DFT results

Formula, Symmetry, System, Method, Remark, Result
V4PdPt, P2/m, -, GGA-PBEsol, -, mean atomic volume 13.6 Å3/atom
Ca4OS3, Pmn21, -, HSE06, -, theoretical E_g^dir 3.915 eV
NiPd5, Cmmm, -, EAM (force field), -, G_H 52.07 GPa; aggregate Young's modulus Y (VRH) 143.1 GPa; Poisson's ratio (Hill) 0.374; v_L (polycrystal) 4.743 km/s; polycrystalline transverse sound velocity 2.130 km/s; Debye temperature Θ_D from the average sound velocity 295.1 K
MgLaNi2P2, P-3m1, -, HSE06, without LO-TO splitting, highest optical phonon frequency at Γ 321 1/cm
Ag2AsPN4, I-4, -, GGA-PBEsol, -, electron effective mass 0.29 m_0
RbKZnSn, P21/m, "+3.6% equibiaxial strain in (001), other strain components zero", HSE06, "doubtful: the k-points may have missed a band edge, or a crossing of bands", theoretical band gap E_g 0.71 eV
2Ha-TaSe2, -, uniaxial strain ∥ [1-100]: +0.8%, r2SCAN+D3(BJ), without LO-TO splitting, highest optical phonon frequency at Γ 265 1/cm
TaWMo2C4, Pmm2, -, rev-vdW-DF2, -, formation energy -0.24 eV per atom
NbWC, P4/nmm, -, PET-MAD-S 1.6 (machine-learned potential), -, incompressibility 276 GPa
InGaPAs, P3m1, -0.8% biaxial strain parallel to (10-10), r²SCAN, -, mean atomic volume 24.0 Å3/atom
HfZrGe2, Pm, -, LAK, -, D(E) averaged from about 0.4 eV below to about 0.4 eV above E_F 0.338 states/eV per atom
Tl2ZrBr5I, I4mm, fixed Cs2ZrBr5I cell, GGA-PBEsol, without LO-TO splitting, highest optical phonon frequency at Γ 218 1/cm